First-principles data

Task: estimate the harmonic transition-state theory on optB88-vdW//rev-vdW-DF2 result for the reaction IrF3* → IrF2* + F* on Ir(111) (remark: the same calculation in rev-vdW-DF2 missed its lab check on barriers).
Answer: log10 k_fwd (s⁻¹) at 200 °C 7.5, log10 k_fwd (s⁻¹) at 300 °C 8.5, log10 k_fwd (s⁻¹) at 400 °C 9.3 and base-10 logarithm of the per-site reverse rate constant in s⁻¹ at 300 °C and unit coverages 9.5

Task: estimate the ωB97M-V//r2SCAN+rVV10 result for acetic acid adsorbed on chlorinated monoclinic HfO2(-111), with 2.3 terminal Cl and 6.9 bridging Cl per nm² (coverage 0.76 per nm², intact) (remark: not checked against measurements).
Answer: energy of adsorption, negative when adsorption is favorable -0.68 eV

Task: estimate the r2SCAN ΔSCF on HSE06 geometries result for an O atom (bonded to 2 Ga at 1.78 to 1.93 Å and 1 Al at 1.92 Å; 2.7 Å from the defect's centre; 0.7 Å into the amorphous InGaZnO4 from the interface) at an O vacancy with added F (charge +1; 2.3 Å into the amorphous InGaZnO4 from the interface) in a stack of a-Al2O3-coated a-InGaZnO4 (remark: atoms' shifts narrowly missed their lab check; one small model of the interface).
Answer: O 1s chemical shift from the average binding energy in the bulk-like region of the amorphous InGaZnO4 in the absence of the defect 0.63 eV

Q: What does HISS give for V(O) in cubic Y2O3 in Ia-3 (net spin 0 μB at charge +2 and 1 μB at charge +1) (remark: such barriers missed their lab check, and real ones can be far lower)?
A: The classical electron capture barrier at charge +2 from the configuration coordinate diagram is 0.74 eV and the Marcus barrier height for electron trapping at the defect with charge +2 is 0.68 eV.

Task: estimate the r2SCAN with a full core hole result for an O atom (neighbours In at 2.14 Å (which has 6 O), In at 2.18 Å (5 O), In at 2.18 Å (6 O), In at 2.21 Å (5 O)) in amorphous phase of In-Ga-Zn-O with 3:1:1 cation stoichiometry (defect-free, quenched sample 1, 1 eV broadening, energy scale calibrated to ZnO's measured peak) (remark: such values missed their lab check; a learned potential made the glass).
Answer: O K-edge absorption threshold (taken at a cross-section of 0.25 Mb) 531.65 eV, absorption-weighted mean photon energy ⟨E⟩ at the O K edge from 528 to 548 eV 538.45 eV, E_peak (O K-edge XAS, peak 1 of 3) 533.2 eV, photon energy of O K-edge absorption peak 2 of 3 538.9 eV and position of the 3rd of 3 oxygen K-edge X-ray absorption peaks 545.8 eV

Task: estimate the r2SCAN+rVV10 result for the ligand transfer F* + HBr → Br* + HF, which hands Br to a top Ca atom (originally bonded to 7 F) on CaF2(111) surface (1.52 nm² cell).
Answer: product-state length of the new Br-Ca bond 2.97 Å

Task: estimate the harmonic transition-state theory on r2SCAN+rVV10//rev-vdW-DF2 result for the reaction CpH* → (Cp)* + H* on Al/Ni-terminated NiAl(110) precovered with 6.4 Al(CH3) per nm² (0.94 nm² cell) (remark: the same calculation in rev-vdW-DF2 missed its lab check on clean surfaces' barriers; the layer rearranges into a higher form than its reference, and a lower one may exist).
Answer: log10 k_fwd (s⁻¹) at 200 °C -12.0, log10 k_fwd (s⁻¹) at 300 °C -8.0, log10 k_fwd (s⁻¹) at 400 °C -5.1, base-10 logarithm of the per-site reverse rate constant in s⁻¹ at 300 °C and unit coverages 0.1 and common logarithm of the reaction probability per surface collision from the gas phase at 300 °C, layer blocking not included -21.2

Task: estimate the r²SCAN result for an excess Ru atom dissolved in fluorosilicate glass (SiOF) at 7% F (charge +2, mean over cells' lowest sites) (remark: this method missed its lab check; the glass is a bond-switching model).
Answer: NN distance around Ru 2.20 Å

Task: estimate the HSE06 (partly with r2SCAN force constants) + T-matrix result for P(B) in cubic BAs in F-43m (neutral) (remark: not checked against measurements; rough, as its electronic state depends on the k-points; the force constants are rough).
Answer: phonon frequency at the scattering resonance 2.1 THz

Q: What does HSE06-D3(BJ)//r2SCAN+rVV10 give for tricarbonyl(trimethylenemethane)ruthenium adsorbed on a full inhibitor layer of trimethoxy(propyl)silane (bound by Si(nPr)(OMe)3 + H* → SiC5H13O2* + CH4O; 2.0 per nm²) on amorphous WO3 with an OH density of 4.1 nm⁻², as a model of native W oxide (1.46 nm² cell) (remark: not checked against measurements; one patch of a glass that a learned potential made)?
A: The molecular adsorption energy, E(surface + molecule) − E(surface) − E(molecule) is -0.58 eV.

Q: What does r2SCAN+rVV10 give for the reaction C3H9Si* + H2 → C3H10Si + H* at a full inhibitor layer of chlorotrimethylsilane (bound by SiMe3Cl → SiC3H9* + Cl*; 2.2 per nm²) on bare (100) face of TiN (1.78 nm² cell) (remark: this method missed its lab check on layers' densities and losses)?
A: The TS energy relative to separated reactants is 0.70 eV, the highest barrier measured from an on-path minimum is 0.56 eV, the ΔE_rxn (separated reactants → adsorbed products) is -0.24 eV, the energy of the separated products relative to the separated reactants is 0.66 eV and the product desorption energy is 0.90 eV.

Q: What does ωB97M-V/C-PCM//B3LYP-D4 give for acid hydrolysis of the Si–O bond in Si(OH)3-OAl(OH)2(H2O) (aluminum silicate cluster model) with H3O⁺ in aqueous solution (3 further explicit waters, etchant at 1 mol/L, associative path) (remark: this method missed its lab check; includes the metal's uptake of water; the metal may hold too few waters; forms with a further bridge, which can be much lower, were left out)?
A: The Gibbs free energy of the reactant complex relative to the separated reactants at 25 °C is -17.2 kJ/mol, the Gibbs free energy of the first intermediate (adduct) relative to the separated reactants at 25 °C is 47.7 kJ/mol, the ΔG of TS2 vs. separated reactants (H transfer, 25 °C) is 61.7 kJ/mol, the free energy of intermediate 2 (an adduct) with respect to the isolated reactants at 25 °C is 51.1 kJ/mol, the G_rel of the 3rd TS (Si-O bond-breaking step, T = 25 °C, zero at isolated reactants) is 48.5 kJ/mol and the G(product complex) − G(separated reactants) at 25 °C is 6.3 kJ/mol.